Within WC, chalcopyrite MgSiAs2 [I-42d] ((100) plane strained biaxially by -4.5%) is found to have a median energy of the optical transitions of 3.992 eV. Ag2HgSnS2Se2 [C2] was studied in PBEsol, where its reflectance at 589 nm equals 27.59 %, its refractive index at 589 nm equals 2.792, its extinction coefficient at 589 nm equals 1.022, its refractive index at 193 nm equals 1.944 and its extinction coefficient at 193 nm equals 1.795.